Rb$_{2}$Al$_{2}$Sb$_{2}$O$_{7}$ (P-3m1), p-type carriers by HSE06 + spin-orbit coupling => absolute Seebeck coefficient S(T = 300 K) at doping level N = 1e+18 cm⁻³ 738 μV K⁻¹, absolute Seebeck coefficient S(T = 300 K) at doping level N = 1e+19 cm⁻³ 540 μV K⁻¹, absolute Seebeck coefficient S(T = 300 K) at doping level N = 1e+20 cm⁻³ 341 μV K⁻¹, absolute Seebeck coefficient S(T = 300 K) at doping level N = 1e+21 cm⁻³ 144 μV K⁻¹
2H-WS2 (P63/mmc), electrons by HSE06 + spin-orbit coupling => absolute Seebeck coefficient S(T = 300 K) at doping level N = 1e+18 cm⁻³ -630 μV K⁻¹, absolute Seebeck coefficient S(T = 300 K) at doping level N = 1e+19 cm⁻³ -432 μV K⁻¹, absolute Seebeck coefficient S(T = 300 K) at doping level N = 1e+20 cm⁻³ -238 μV K⁻¹, absolute Seebeck coefficient S(T = 300 K) at doping level N = 1e+21 cm⁻³ -74 μV K⁻¹
post-aragonite BaCO$_{3}$, p-type carriers by r²SCAN + spin-orbit coupling => absolute Seebeck coefficient S(T = 300 K) at doping level N = 1e+18 cm⁻³ 658 μV K⁻¹, absolute Seebeck coefficient S(T = 300 K) at doping level N = 1e+19 cm⁻³ 460 μV K⁻¹, absolute Seebeck coefficient S(T = 300 K) at doping level N = 1e+20 cm⁻³ 267 μV K⁻¹, absolute Seebeck coefficient S(T = 300 K) at doping level N = 1e+21 cm⁻³ 109 μV K⁻¹
KLaGeS4 (P21), electrons by r²SCAN + spin-orbit coupling => absolute Seebeck coefficient S(T = 300 K) at doping level N = 1e+18 cm⁻³ -574 μV K⁻¹, absolute Seebeck coefficient S(T = 300 K) at doping level N = 1e+19 cm⁻³ -377 μV K⁻¹, absolute Seebeck coefficient S(T = 300 K) at doping level N = 1e+20 cm⁻³ -190 μV K⁻¹, absolute Seebeck coefficient S(T = 300 K) at doping level N = 1e+21 cm⁻³ -54 μV K⁻¹